Simulation summary

Crystal, Space group, System, Method, Remark, "Segregation energy (on the site nearest the fault plane, negative if bound) [eV]", "Segregation energy (on the lowest site near the fault, negative if bound) [eV]"
ruthenium, No. 225, Ru-site Al at the (111) ISF, PBEsol on rescaled r2SCAN geometries (VASP), not checked against measurements; the reference site may not be converged, 0.318, -0.080